{"compound": "amorphous In-Zn oxide (In:Zn = 5:1)", "system": "O atom (bonded to 2 In and 1 Zn; to 3 In and 1 Zn without the defect; 2.62 Å from the defect) at an O vacancy (charge 0; the missing O was bonded to 4 In; nearest metals In at 2.1 Å, In at 2.2 Å, In at 2.6 Å, In at 2.7 Å and Zn at 3.3 Å)", "method": "r2SCAN meta-GGA", "remark": "not checked against measurements; a learned potential made the glass; the structure isn't a minimum in HSE06; with the core hole its sign may differ", "initial-state O 1s binding-energy shift (relative to its element's mean in the defect-free film) [eV]": 0.56, "initial-state O 1s binding-energy shift (relative to the same atom without the defect) [eV]": 0.02}
{"compound": "NiAl", "space_group": "Pm-3m", "system": "Rh on Ni's site", "method": "RPBE on r2SCAN geometries", "remark": "not checked against measurements", "solution energy (against bulk Rh and bulk Ni) [eV]": -0.63}
{"compound": "gas-phase reaction MoH2Cp2 + SiH3NHSiH3 → MoH(N(SiH3)2)Cp2 + H2", "system": "second reactant: a molecular model of an imide bridge; surface modeled: silicon nitride", "method": "ωB97M-V//ωB97X-D3(BJ)", "remark": "not checked against measurements", "reaction enthalpy at 298 K [kJ/mol]": 8.1, "Gibbs energy of reaction at 100 °C and 1 bar [kJ/mol]": 38.8, "Gibbs energy of reaction at 200 °C and 1 bar [kJ/mol]": 46.4, "Gibbs energy of reaction at 300 °C and 1 bar [kJ/mol]": 53.7, "Gibbs energy of reaction at 400 °C and 1 bar [kJ/mol]": 60.7}
{"compound": "lithium- and hafnium-codoped wurtzite AlN, with 4.17% and 8.33% of cation sites occupied, respectively", "system": "relaxed lattice parameters and positions (zero stress), one Al42Hf4Li2N48 SQS, no configurational averaging", "method": "r2SCAN+rVV10", "longitudinal sound speed along c at open circuit [km/s]": 9.23}
{"compound": "SiH4 adsorbed on the clean Ti(0001) surface", "system": "coverage 0.84 per nm², reacted: split into SiH (on Ti) and 3 × H (on Ti), 3 Si-H bonds opened", "method": "r2SCAN+rVV10", "remark": "the slab's magnetism is unchecked; the slab's magnetism is probably much exaggerated", "work function change on adsorption [eV]": 0.21, "magnitude of the adsorbate's Hirshfeld spin moment [μB]": 0.03}
{"compound": "Σ17 (223) twin boundary in B20 CoSi", "method": "r2SCAN meta-GGA", "remark": "not checked against measurements; r2SCAN probably overstates its magnetism; a lower structure may exist; may not be converged", "work of separation [J/m²]": 3.46}
{"compound": "α-cristobalite SiO2(101) with 4.9 single silanols per nm²", "system": "Cl atom (in Cl3MoO; bonded to Mo; one of 3 alike) of the adsorbed product of the step O-H* + MoOCl4 → O-MoOCl3* + HCl, coverage 0.61 per nm²", "method": "HSE06 ΔSCF on r2SCAN+rVV10 geometries", "remark": "its lab check passed, but had no case like this; the product may have lower forms; less sure, as electrons probably drifted into a level that the hole pulls down", "core-level Cl 2p3/2 binding energy (from the vacuum level of the adsorbate-free surface, calibrated to one measured line) [eV]": 205.37}
{"compound": "reaction Mo((CH3)3CN)2(NH3)* → Mo((CH3)3CN)(NH3)* + (CH3)3CN* on Mo/N-terminated β-Mo2N(001)", "method": "rev-vdW-DF2", "remark": "this method puts whole depositions too far uphill; the program warned about an electronic state", "reaction energy (each species adsorbed separately) [eV]": 0.51}
{"compound": "the gas-phase dissociation Ru(CO)4(thf) → Ru(CO)3(thf) + CO", "system": "thf: tetrahydrofuran", "method": "PBE0-D3(BJ)//ωB97X-D3(BJ)", "remark": "not checked against measurements", "bond dissociation energy at 0 K [eV]": 1.19}
{"compound": "amorphous InGaZnO4 of low density (5.24 g/cm³)", "system": "In atom (bonded to 4 O at 2.02 to 2.15 Å), defect-free, quenched sample 7", "method": "LAK on r2SCAN geometries", "remark": "such values missed their lab check, which had only other elements; a learned potential made the glass", "quadrupole coupling C_Q of ¹¹⁵In [MHz]": 212}
{"compound": "the intermediate in the aqueous oxidation of the Si-Si bond of SiF3-Si(SiH3)3 (a cluster model of silicon) by H2O2", "system": "3 further explicit waters, etchant at 1 mol/L, multistep oxidation; at this point: adduct", "method": "B3LYP-D4/C-PCM", "Si-Si distance (bond to the leaving group) [Å]": 2.362, "Si-O distance (new bond) [Å]": 1.802, "angle between the new bond and the bond to the leaving group [degrees]": 86}
{"compound": "amorphous In-Ga-Zn-O (In:Ga:Zn = 2:2:1)", "system": "O atom (of a hydroxyl; neighbours Ga at 1.86 Å (which has 4 O), Ga at 1.92 Å (6 O); H at 0.996 Å; 1.0 Å from the defect) at interstitial H (charge +1; as a hydroxyl; nearest metals Ga at 2.3 Å, Ga at 2.4 Å, Ga at 2.6 Å, Zn at 2.7 Å and In at 2.7 Å), broadening width 1 eV, energies corrected to reproduce the experimental peak in ZnO", "method": "r2SCAN with a full core hole", "remark": "not checked against measurements; a learned potential made the glass", "peak cross-section of the O K-edge absorption (the only peak) [Mb]": 1.52}
{"compound": "a regular Si-Si bond near the interface of SiO2 on Si(001) (model 2)", "system": "1.9 Å into the Si from interface 1, at a site bonded to 2 O + 2 Si", "method": "HISS", "remark": "one site in one model; one charge is only metastable; the same calculation in HSE06 missed its lab check", "transition level above valence band of Si (+2/+1) [eV]": -0.09, "transition level above valence band of Si (+2/0) [eV]": -0.71, "transition level above valence band of Si (+1/0) [eV]": -1.33}
{"compound": "tetragonal (P42/nmc) ZrO2:Sc,F with Sc at a cation-site fraction of 3.12% and F at an anion-site fraction of 1.56%", "system": "relaxed lattice parameters and positions (zero stress), one Zr31ScO63F SQS, no configurational averaging", "method": "DFT (PBEsol)", "remark": "not checked against measurements", "calculated band gap (counting any defect levels) [eV]": 4.0}
{"compound": "the gas-phase reaction [In(NH2)]2 → 2 In(NH2)", "method": "PBE0-D3(BJ)", "remark": "not checked against measurements", "dissociation enthalpy at 298 K [kJ/mol]": 119.0, "reaction entropy at 298 K and 1 bar [J/(mol K)]": 165}
{"compound": "Al at the Σ9 (114)[1-10] symmetric tilt grain boundary in fcc Ir", "system": "one solute atom per 1.25 nm²", "method": "DFT (PBEsol)", "remark": "only its sign in r2SCAN was checked against measurements; the parted cell's thin grains changed as it relaxed", "Rice-Wang change in the work of separation per solute atom (negative if embrittling) (solute at its most stable site on either fracture surface) [eV]": -0.36}
{"compound": "otherwise H-terminated 4H-SiC(000-1) with bilayer steps", "system": "reaction SiH3* → SiH2* + H* (decomposition of an adsorbed fragment; the group's H moves to a surface Si atom that is two bonds from its site) at two neighbouring atoms of a step's edge (Si-SiH3 and bare Si), in-plane supercell area 2.62 nm²", "method": "RPBE//r2SCAN+rVV10", "remark": "r2SCAN+rVV10 missed its lab check on barriers", "activation barrier [eV]": 0.52, "reverse barrier [eV]": 0.53}
{"compound": "β-Si3N4(0001) with 6.0 NH2 and 6.0 NH per nm²", "system": "band of the scissor of CH2 bonded to two C (one mode per cell) at the reacting site after the step N-H* + Si(nPr)Cl3 → N-Si(nPr)Cl2* + HCl, 1.5 nm² cell", "method": "DFT (PBEsol)", "remark": "not checked against measurements; the product may have lower forms", "infrared intensity (per cell, field normal to the surface) [km/mol]": 0.2}
{"compound": "α-PbO2 form of TiO2 co-doped on the Ti sublattice with 1 Y and 1 Ta per 8 formula units", "system": "lowest in energy of the arrangements tried, cell shape and volume relaxed, space group C2", "method": "HSE06 on r2SCAN+rVV10 geometries", "remark": "not checked against measurements; the α-PbO2-type cell is partly reconstructed; the α-PbO2-type cell's phonons weren't tested", "calculated band gap [eV]": 4.4}
{"compound": "isolated Br⁰–Tc⁰ atom pair", "system": "lowest electronic state identified", "method": "scalar-relativistic r2SCAN", "highest occupied orbital energy (0.7 Å apart) [eV]": -4.72, "highest occupied orbital energy (0.8 Å apart) [eV]": -4.59, "highest occupied orbital energy (0.9 Å apart) [eV]": -4.54, "highest occupied orbital energy (1 Å apart) [eV]": -4.60, "highest occupied orbital energy (1.1 Å apart) [eV]": -4.14, "highest occupied orbital energy (1.2 Å apart) [eV]": -4.26}
{"compound": "gas-phase dissociative ionization e⁻ + i-C3F7 → C3F6⁺ + F + 2 e⁻", "system": "parent molecule: heptafluoroisopropyl radical", "method": "r2SCAN-D4//ωB97X-D3(BJ)", "remark": "not checked against measurements", "thermochemical threshold energy at 0 K [eV]": 13.12}
{"compound": "clean (001) surface of C54-type TiSi2", "system": "reaction MoCl5 → MoCl3* + Cl* + Cl* (in which further bonds part too), in-plane cell area 1.57 nm²", "method": "rev-vdW-DF2//r2SCAN+rVV10", "remark": "r2SCAN+rVV10 missed its lab check on barriers; other bonds change too; the slab has a lower form", "activation barrier (from the adsorbed state) [eV]": 0.21, "transition-state energy (relative to the separated reactants) [eV]": -6.80}
{"compound": "bare Cu(111)", "system": "reaction HfCl4 → HfCl3* + Cl* at a full inhibitor layer of 1,2,4-triazole (bound by triazole → C2H2N3* + ½ H2; 5.4 per nm²), 1.48 nm² cell", "method": "rev-vdW-DF2//r2SCAN+rVV10", "remark": "not checked against measurements; the inhibitors move aside, over an unknown barrier", "reaction energy (from the separated reactants to the adsorbed products) [eV]": -1.65}
{"compound": "β-Ga2O3", "space_group": "C2/m", "system": "As on O's site, charge +2, spin 1/2, on the O site with 3 Ga at a mean 1.91 Å, about C1 symmetry, nucleus: O with 3 Ga at 1.86 to 1.96 Å, 2.66 Å from the atom with the most spin", "method": "r2SCAN on HSE06 geometries", "remark": "this charge is never the stable one; in a test radical the isotropic part was over 25% off the all-electron value", "isotropic ¹⁷O hyperfine coupling a [MHz]": -44.8, "axial ¹⁷O hyperfine coupling b (A∥ = a + 2b) [MHz]": -12.7}
{"compound": "the gas-phase dissociative ionization e⁻ + IrFCl2 → IrCl2 + F⁺ + 2 e⁻", "method": "ωB97M-V//ωB97X-D3(BJ)", "remark": "not checked against measurements", "thermochemical threshold energy at 0 K [eV]": 20.55}
{"compound": "oxygen vacancy in 1:2:1 amorphous In-Ga-Zn oxide (In:Ga:Zn cation ratio)", "system": "171-atom cell, configuration 8", "method": "r2SCAN + transition-state theory", "remark": "a learned potential made the glass; not checked against measurements; corrected for the glass's own relaxation", "log10 of the defect's diffusivity in cm²/s (at 100 °C, Fermi level at the conduction band minimum, with trapping at charge 0)": -19.5, "log10 of the defect's diffusivity in cm²/s (at 200 °C, Fermi level at the conduction band minimum, with trapping at charge 0)": -15.7, "log10 of the defect's diffusivity in cm²/s (at 300 °C, Fermi level at the conduction band minimum, with trapping at charge 0)": -13.2, "log10 of the defect's diffusivity in cm²/s (at 400 °C, Fermi level at the conduction band minimum, with trapping at charge 0)": -11.5}
{"compound": "isolated He⁰–Hf⁰ atom pair", "system": "lowest-energy electronic solution found, vs. two non-interacting atoms", "method": "scalar-relativistic MP2", "remark": "not checked against measurements; lacks spin-orbit coupling, which matters here", "interaction energy (0.6 Å apart) [eV]": 136.9, "interaction energy (0.7 Å apart) [eV]": 81.60, "interaction energy (0.8 Å apart) [eV]": 51.02, "interaction energy (0.9 Å apart) [eV]": 32.80, "interaction energy (1 Å apart) [eV]": 21.28, "interaction energy (1.1 Å apart) [eV]": 13.78}
{"compound": "LuRu", "space_group": "Pm-3m", "system": "(111)-oriented single crystal, current direction [10-1], completely diffuse boundary scattering at the surfaces", "method": "r2SCAN + a Boltzmann size-effect model", "remark": "not checked against measurements; its bulk resistivity comes from a calculation that missed its lab check", "thin-film resistivity at 295 K (5 nm thick) [μΩ cm]": 16.0, "thin-film resistivity at 295 K (10 nm thick) [μΩ cm]": 11.6, "thin-film resistivity at 295 K (20 nm thick) [μΩ cm]": 9.18}
{"compound": "bare Mo(110)", "system": "1-hexene adsorbed, 1.12 nm² cell", "method": "r2SCAN+rVV10", "change in the cell's dipole moment on adsorption (positive if its positive end points outward) [e Å]": 0.45, "change in work function on adsorption [eV]": -0.75, "zero-point correction to the adsorption energy [eV]": -0.10, "harmonic entropy of adsorption (250 °C, 1 bar) [J/(mol K)]": -208}
{"compound": "clean Si-Co-Si trilayer-terminated CoSi2(111)", "system": "surface Co atom (bonded to 7 Si, and to C of the adsorbate; 0.3 Å below the adsorbate-free surface's top heavy atom) beside intact adsorbed W(CO)6, coverage = 0.91/nm2", "method": "PBEsol ΔSCF on r2SCAN+rVV10 geometries", "remark": "its lab check passed, but had no case like this; partly dissociated, with a bond stretched by over 18%; its calibration, in a metal, may not carry over; at best metastable, as a reacted form is lower", "core-level Co 2p3/2 binding energy (from the Fermi level, calibrated to one measured line) [eV]": 779.09}
{"compound": "Se on the S sublattice in 2D Janus MoSSe (2H, free-standing monolayer)", "method": "HSE06 hybrid DFT", "most stable charge with Fermi level in mid gap [e]": 0.00, "only stable charge [e]": 0.00}
{"compound": "zinc-blende ZnS(110), with one H2S for each top Zn, a third of them split into SH and H", "system": "reaction S-H* + MoO2Cl2 → S-MoO2Cl* + HCl (first ligand exchange), in-plane supercell area 1.22 nm²", "method": "r2SCAN+rVV10", "remark": "the reference surface relaxed to a lower form", "zero-point correction to the activation barrier (from the adsorbed state) [eV]": -0.10, "zero-point correction to the transition-state energy (relative to the separated reactants) [eV]": -0.07, "zero-point correction to the adsorption energy before reaction [eV]": 0.03, "zero-point correction to the reaction energy (from the separated reactants to the separated products) [eV]": -0.05}